First-principles data

Zr3Mo in P4/nmm, #129 / LDA (remark: doubtful) / density of states within about 0.2 eV of the Fermi level: 1.469 states/eV per atom
NiRhPt4Al6 in I4/mmm, #139 / HISS / volume: 13.8 Å³ per atom